Formula, Symmetry, System, Theory, Remark, Result
GeSb2SeTe3, -, "two-dimensional structure, +2.4% biaxial strain in its plane", RPBE, doubtful, ionization potential 5.05 eV
tetragonal TiNbN2, P4/mmm, -, AM05, "doubtful: the k-mesh, or the interpolation on it, may be too coarse", density of states within about 0.2 eV of the Fermi energy 0.461 states/eV per atom; average Fermi velocity 7.719 10⁵ m/s
trigonal HgZnSe2, P3m1, -, DFT (PBE), doubtful: it includes the strain energy of another functional's geometry, formation energy per atom -0.42 eV atom⁻¹
monoclinic TiMoS4, Cm, -, optB88-vdW, -, volume 18.7 Å³/atom
tetragonal KGdCo2O6, P4/mmm, -, DFT (PBEsol), -, density of states within about 0.2 eV of the Fermi energy 0.701 states/eV per atom; spin polarization P close to the Fermi level -56.39 %; largest local magnetic moment (spin contribution) 6.786 μB
Ca2Br3Cl, Pm, -1.2% uniaxial strain along [001], DFT (r2SCAN), -, calculated band-gap energy 5.12 eV
tetragonal InGaAl2N4, P-42m, at 5 GPa, DFT (PBE), -, lowest zone-centre optic mode frequency (negative when imaginary) 151.6 1/cm
rhombohedral Cs2Al2SO3, R-3m, -, GLLB-SC, -, conduction-band effective mass 0.39 m0